First-principles data

We ran r²SCAN on the (0 0 1) facet of orthorhombic Nb2Pt3 (Immm) (thickness t = 21.2 Å) and found that its surface energy σ is 2.57 J m-2. We ran PET-OMAD-S (machine-learned potential) on the (1 0 0) facet of tetragonal AgCu (P4/nmm) (thickness t = 8.5 Å) and found that its surface energy σ is 1.46 J m-2.